DFT results

uncovered MgO (100) crystal face, etch step SF4(g) → F (on 1 Mg) + SF3 (on 2 Mg and 1 O) (SF4 breaking its S-F bond), lateral cell size: 1.41 nm²
functional: r²SCAN+rVV10
remark: the saddle covers only a later part of the step
scissile F–S bond length in the transition structure: 2.57 angstrom

Mo(110) at zero adsorbate coverage, etch step SF6(g) → 4 F (each on 3 Mo) + SF2 (on 2 Mo) (SF6 breaking its S-F bond), in-plane supercell area: 1.12 nm2
functional: r²SCAN+rVV10
F-S separation at the saddle point (bond broken in the reaction): 1.66 angstrom
lower limit of the imaginary vibrational frequency at the transition state: 240 cm-1

clean tetragonal SrTiO<sub>3</sub>(001) with SrO as the outermost layer, etch step SF4(g) → F (on 2 Sr) + F (on 3 Sr and 1 Ti) + SF2 (on 2 O and 2 Sr) (SF4 breaking its S-F bond), in-plane supercell area: 1.21 nm2
functional: r²SCAN+rVV10
remark: the saddle covers only a later part of the step
F-S separation at the saddle point (bond broken in the reaction): 2.04 angstrom
lower limit of the imaginary vibrational frequency at the transition state: 139 cm-1